Task: estimate the r²SCAN+rVV10 result for CF3COOH adsorbed on clean (110) facet of Mo (surface cell area 1.12 nm²).
Answer: molecular adsorption energy (negative if bound) -2.39 eV

Q: What does rev-vdW-DF2//r²SCAN+rVV10 give for MoO2Cl2 adsorbed on bare Ir(111) (1.02 nm² cell) (remark: this method missed its lab check on desorption; the adsorbed molecule has a nearly broken bond)?
A: The molecular adsorption energy (negative if bound) is -1.79 eV.

Q: What does optB88-vdW//r²SCAN+rVV10 give for (dimethylamino)trimethylsilane adsorbed on hydroxylated monoclinic ZrO2(-111), with 4.5 bridging OH per nm² (1.33 nm² cell) (remark: not checked against measurements; includes a rearrangement of the surface)?
A: The molecular adsorption energy (negative if bound) is -1.16 eV.

Task: estimate the ωB97M-V//r²SCAN+rVV10 result for SiCl4 adsorbed on amorphous Si2N2O (1.7 NH2/nm², 3.4 OH/nm², 3.4 NH/nm²) (surface cell area 1.18 nm²) (remark: not checked against measurements; one patch of a glass that a learned potential made; the slab has a lower form).
Answer: molecular adsorption energy (negative if bound) -0.49 eV

Task: estimate the ωB97M-V//r²SCAN+rVV10 result for tetrakis(dimethylamido)hafnium adsorbed on a full inhibitor layer of pivalic acid (bound by tBuCOOH + OH* → C5H9O2* + H2O; 3.3 per nm²) on amorphous HfO2 surface bearing 6.7 OH groups per nm² (surface cell area 1.19 nm²) (remark: not checked against measurements; one patch of a glass that a learned potential made).
Answer: molecular adsorption energy (negative if bound) -0.72 eV

Q: What does r²SCAN+rVV10 give for tricarbonyl(trimethylenemethane)ruthenium adsorbed on methylated amorphous SiO2 (a model of SiOCH), with 2.8 Si-CH3 and 1.4 OH per nm² (1.45 nm² cell) (remark: not checked against measurements; one patch of a glass that a learned potential made; the slab may have a lower form)?
A: The molecular adsorption energy (negative if bound) is -0.62 eV.

Task: estimate the HSE06-D3(BJ)//r²SCAN+rVV10 result for H2 adsorbed on a full inhibitor layer of methanesulfonic acid (bound by MeSO3H + OH* → CH3SO3* + H2O; 3.6 per nm²) on amorphous Al2O3 with 7.2 OH per nm² (1.11 nm² cell) (remark: r2SCAN+rVV10 missed its lab check on layers' densities and losses; one patch of a glass that a learned potential made; the reference surface relaxed to a lower form; the slab has a lower form).
Answer: molecular adsorption energy (negative if bound) -0.09 eV

Q: What does rev-vdW-DF2//r²SCAN+rVV10 give for hexamethyldisilazane adsorbed on bare TiN(100) (1.16 nm² cell) (remark: not checked against measurements)?
A: The molecular adsorption energy (negative if bound) is -0.77 eV.

Task: estimate the HSE06-D3(BJ)//r²SCAN+rVV10 result for MoCl5 adsorbed on a full inhibitor layer of (dimethylamino)trimethylsilane (bound by SiMe3(NMe2) + H* → SiC3H9* + C2H7N; 3.4 per nm²) on amorphous TiO2 surface bearing 4.1 OH groups per nm² (surface cell area 1.46 nm²) (remark: not checked against measurements; one patch of a glass that a learned potential made).
Answer: molecular adsorption energy (negative if bound) -0.66 eV

Q: What does optB88-vdW//r²SCAN+rVV10 give for MoO2Cl2 adsorbed on a full inhibitor layer of CF3C2H4SH (bound by CF3C2H4SH + NH2* → C3H4SF3* + NH3; 3.4 per nm²), less one molecule per cell, on amorphous Si3N4 with 4.3 NH2 and 4.3 NH per nm² (1.16 nm² cell) (remark: not checked against measurements; one patch of a glass that a learned potential made; the reference layer relaxed to a lower form; the slab has a lower form)?
A: The molecular adsorption energy (negative if bound) is -0.90 eV.

Task: estimate the rev-vdW-DF2//r²SCAN+rVV10 result for bis(cyclopentadienyl)dimethylhafnium adsorbed on a full inhibitor layer of trimethoxy(propyl)silane (bound by Si(nPr)(OMe)3 → SiC5H13O2* + CH2O* + ½ H2; 2.0 per nm²) on bare W(110) (1.48 nm² cell) (remark: not checked against measurements).
Answer: molecular adsorption energy (negative if bound) -0.71 eV

Task: estimate the optB88-vdW//r²SCAN+rVV10 result for bis(cyclopentadienyl)dimethylhafnium adsorbed on Mo native oxide, modeled as a-MoO3 with 4.1 OH/nm² (surface cell area 1.46 nm²) (remark: not checked against measurements; one patch of a glass that a learned potential made).
Answer: molecular adsorption energy (negative if bound) -1.02 eV

Q: What does rev-vdW-DF2//r²SCAN+rVV10 give for (cyclopentadienyl)tris(dimethylamido)hafnium adsorbed on a full inhibitor layer of acetic acid (bound by AcOH → C2H3O2* + ½ H2; 7.6 per nm²) on clean (0001) facet of Ru (surface cell area 1.57 nm²) (remark: not checked against measurements)?
A: The molecular adsorption energy (negative if bound) is -0.50 eV.

Task: estimate the optB88-vdW//r²SCAN+rVV10 result for HfCl4 adsorbed on a full inhibitor layer of acetic acid (bound by AcOH + OH* → C2H3O2* + H2O; 3.8 per nm²), less one molecule per cell, on native-oxide model for ruthenium consisting of a disordered RuO2 layer on Ru(0001) with 3.8 OH per square nanometre (surface cell area 1.57 nm²) (remark: not checked against measurements; a better pose may have been missed; its electronic state is in doubt; one patch of a glass that a learned potential made; the reference layer relaxed to a lower form).
Answer: molecular adsorption energy (negative if bound) -1.70 eV

Q: What does rev-vdW-DF2//r²SCAN+rVV10 give for B2H6 adsorbed on p(2×2) asymmetric-dimer structure of clean Si0.5Ge0.5(100) (surface cell area 1.22 nm²) (remark: not checked against measurements; one random arrangement of the alloy)?
A: The molecular adsorption energy (negative if bound) is -0.35 eV.

Q: What does RPBE//r²SCAN+rVV10 give for tricarbonyl(2,3-dimethylbutadiene)ruthenium adsorbed on clean (111) facet of Pt (surface cell area 1.07 nm²) (remark: not checked against measurements; its electronic state is in doubt; the adsorbed molecule has a nearly broken bond)?
A: The molecular adsorption energy (negative if bound) is -0.09 eV.